hybrid DFT (HSE06) run on Sr2Zr7O16 (11-23) (No. 148), outermost layer 2 O, subsurface 3 O, from the bulk band edges finished: electron affinity = 1.66 eV
hybrid DFT (HSE06) run on β-ZnC2O4, O vacancy (V_O), site 4e at 0.36 0.71 0.64 (remark: further charges may be stable) finished: transition level above valence band (+2/0) = 2.07 eV, transition level below conduction band (+2/0) = 3.11 eV, transition level above valence band (0/-1) = 4.21 eV, transition level below conduction band (0/-1) = 0.97 eV, transition level above valence band (-1/-2) = 4.59 eV, transition level below conduction band (-1/-2) = 0.59 eV
DFT (r2SCAN) run on Cr3B4 (No. 71), single tin impurity atom (remark: it replaces Cr) finished: heat of solution at saturation = 4.00 eV, change of volume = 10.5 Å³ per solute atom
DFT (r2SCAN) run on K2SrCr2O8 (R-3m), (0001) surface, ending in K over 3 O, from the bulk band edges finished: ionization potential = 5.29 eV